Simulation summary

We ran r²SCAN on an O atom (bonded to 1 Ga and 2 Zn; 2.90 Å from the defect) at an O vacancy (charge 0; the missing O was bonded to 1 Ga and 2 Zn; nearest metals Ga at 1.6 Å, Zn at 1.6 Å, Zn at 1.7 Å, Zn at 3.2 Å and Ga at 3.3 Å) in amorphous Ga-Zn oxide (Ga:Zn = 1:5) (remark: not checked against measurements; a learned potential made the glass; with the core hole its sign may differ) and found that its initial-state O 1s binding-energy shift (relative to its element's mean in the defect-free film) is -0.32 eV and its initial-state O 1s binding-energy shift (relative to the same atom without the defect) is -0.05 eV.
When the gas-phase dissociative ionization e⁻ + CHF2OCH3 → CH3OCF2⁺ + H + 2 e⁻ (parent molecule: difluoromethyl methyl ether) is calculated with B2GP-PLYP-D3(BJ)//ωB97X-D3(BJ) (remark: this method's mean absolute error is over its lab check's limit), the thermochemical threshold energy at 0 K is 11.51 eV.
When the fcc Rh(111) / D022 Al3Nb(112) junction (listed from the bottom up, matched at 13:3 surface cells, strained by up to 2.4%, each crystal's close-packed rows turned from the last one's by 21°) is calculated with r²SCAN (remark: an idealized interface), the interlayer spacing (between the lower Rh and the upper Al3Nb) is 2.17 Å, the shortest Rh-Al distance (between the lower Rh and the upper Al3Nb) is 2.37 Å and the shortest Rh-Nb distance (between the lower Rh and the upper Al3Nb) is 2.43 Å.
We ran GGA-PBEsol on Dy-substituted m-phase HfO2 (P21/c) with a Dy cation fraction of 12.5% and a compensating O-vacancy fraction of 3.12% (no applied stress, one SQS realization with cell contents Hf28Dy4O62) (remark: not checked against measurements) and found that its mean optical permittivity is 4.83.
We ran LC-ωPBE-D3(BJ)/SMD//B3LYP-D4 on the aqueous cleavage of the Hf-O bond of Hf(OH)3-OTi(OH)3 (a cluster model of doped or mixed HfO2) by H2O2 (keeping its O-O bond) (3 extra explicit H2O, [etchant] = 1 M, incoming ligand coordinates to the metal first) (remark: this method missed its lab check; includes the metal's uptake of water; the metal may hold too few waters; forms with a further bridge, which can be much lower, were left out) and found that its Gibbs energy of the reactant complex relative to the separated reactants (25 °C) is -54.9 kJ/mol, its Gibbs energy of the first transition state relative to the separated reactants (Hf-O forms and 2 H transfers, 25 °C) is -0.7 kJ/mol, its Gibbs energy of the first intermediate relative to the separated reactants (with the bond whole and a new group other than water on the metal, 25 °C) is -54.7 kJ/mol, its Gibbs energy of the second transition state relative to the separated reactants (Hf-O forms and 2 H transfers, 25 °C) is -11.4 kJ/mol, its Gibbs energy of the second intermediate relative to the separated reactants (with the bond whole and a new group other than water on the metal, 25 °C) is -41.4 kJ/mol and its Gibbs energy of the third transition state relative to the separated reactants (Hf-O breaks, 25 °C) is 8.3 kJ/mol.
When a Zn atom (neighbours O at 1.91 and 1.96 Å; H at 1.55 Å; nearest metal Zn at 3.03 Å; 1.55 Å from the defect) at interstitial H (charge -1; as H on metal; nearest metals Zn at 1.6 Å, Ga at 2.4 Å, Ga at 2.6 Å, Zn at 3.3 Å and Zn at 3.4 Å) in non-crystalline InGaZnO4 formed by cooling at 270 kelvin per picosecond is calculated with LAK ΔSCF on r²SCAN geometries (remark: not checked against measurements; a learned potential made the glass; usually not the lowest form at this charge; includes a lasting rearrangement of the glass; without the cell's charged background, about 0.2 eV higher per unit of positive charge), the core-level Zn 2p binding-energy shift (relative to its element's mean in the defect-free film) is 0.37 eV.
We ran CCSD(T)//PBE0-D3(BJ) on the gas-phase reaction SnMe3F → SnMe2F + Me and found that its bond dissociation enthalpy at 298 K is 295.0 kJ/mol.
When the ligand transfer F* + CCl4 → Cl* + CFCl3, which hands Cl to a top Zn atom (originally bonded to 4 F and 1 O) on fluorinated wurtzite ZnO(10-10), with 11.9 F per nm² (1.34 nm² cell) is calculated with r²SCAN+rVV10 (remark: this method missed its lab check on barriers; a higher saddle may lie on the way; the surface is metastable, as it has a lower form), the activation barrier (from the adsorbed state) is 0.44 eV, the transition-state energy (relative to the separated reactants) is -0.08 eV and the reverse barrier (from an intermediate) is 0.66 eV.
When a single Pt adatom on the Cu(111) surface is calculated with r²SCAN+rVV10 (remark: this method missed its lab check on metal adatoms), the adsorption energy from the free atom (negative if bound) is -4.732 eV.
We ran RPBE on Ti on the Si site at the (112)[1-10] symmetric tilt grain boundary in C11b MoSi2 (0.82 nm² per solute atom) (remark: not checked against measurements; the solute relaxes over 1 Å off that site) and found that its segregation energy from a substitutional site in bulk MoSi2 (negative if bound) (most stable site) is -1.30 eV.
We ran r²SCAN+rVV10 on an inhibitor layer of (dimethylamino)trimethylsilane (bound by SiMe3(NMe2) + H* → SiC3H9* + C2H7N) on amorphous Ta2O5 surface with an OH density of 4.7 nm⁻² (1.27 nm² supercell) (remark: this method missed its lab check on layers' densities and losses; one patch of a glass that a learned potential made; the slab has a lower form) and found that its saturation coverage (until sites run out or further molecules gain over 0.9 eV less than the first) is 3.9 molecules per nm².
We ran ωB97M-V/SMD//B3LYP-D4 with no outer waters on [ZrF3(OH)(H2O)4] in aqueous solution (singlet complex with a dodecahedral structure) and found that its HOMO energy is -10.842 eV, its LUMO energy (may be a diffuse state) is 0.580 eV, its continuum solvation energy is -163.5 kJ/mol and its dipole moment is 3.78 D.
We ran r²SCAN + Boltzmann transport with a constant relaxation time on Al3Os2 in #139 (after r2SCAN structural relaxation) (remark: this method missed its lab check on Hall coefficients for a constant mean free path; so anisotropic that a polycrystal's value can lie far from the mean) and found that its ordinary weak-field Hall coefficient at 295 K (negative if electron-like) (field along a) is 2.58 ×10⁻¹⁰ m³/C, its ordinary weak-field Hall coefficient at 295 K (negative if electron-like) (field along c) is 4.79 ×10⁻¹⁰ m³/C and its ordinary weak-field Hall coefficient at 295 K (negative if electron-like) (averaged over directions) is 3.32 ×10⁻¹⁰ m³/C.
When a C atom (in a molecule with no bond to the surface; bonded to 3 H and O; one of 3 alike) of intact adsorbed Si(nPr)(OMe)3 on amorphous SiO2 with 4.1 Si-CH3 groups/nm² (adsorbed at an areal density of 0.69/nm²) is calculated with HSE06 ΔSCF on r²SCAN+rVV10 geometries (remark: its lab check passed, but had no case like this; one small patch, and a learned potential made the glass), the core-level C 1s binding energy (from the vacuum level of the adsorbate-free surface, calibrated to one measured line) is 291.44 eV.
We ran HSE06-D3(BJ)//r²SCAN+rVV10 on the reaction Al* + NbF5(g) → [1 Nb in Al's place, with 2 F adsorbed]* + AlF3(g) at a top Al atom (originally bonded to 3 O) on clean surface of amorphous Al2O3 (1.11 nm² surface cell) (remark: not checked against measurements; one patch of a glass that a learned potential made) and found that its reaction energy of the conversion is -1.68 eV.
We ran optB88-vdW//rev-vdW-DF2 on the elementary step AlHCl2* → AlHCl* + Cl* on the Al-terminated (110) surface of γ-TiAl (remark: the same calculation in rev-vdW-DF2 missed its lab check) and found that its activation barrier from the adsorbed reactant is 0.38 eV and its energy of the transition state relative to the gas-phase reactant is -1.55 eV.